DFT results

## chromium tetraphosphide (space group C2/c)
r2SCANh results
calculated band-gap energy: 0.00 eV